Calculated properties

r2SCAN+rVV10 run on adsorbed ZrCl₄ on β-Si₃N₄(0001) with surface densities of 6.0 nm⁻² OH and 6.0 nm⁻² NH, non-dissociative adsorption, θ = 0.67 nm⁻² (remark: the surface is metastable, as it has a lower form; a bond of the surface opens) finished: shortest Zr-O bond length between adsorbate and surface = 1.98 Å, O-H(surf)···Cl hydrogen bond length (shortest, H···Cl) = 2.13 Å, largest change in d(Zr–Cl) from the free to the adsorbed molecule = 0.205 Å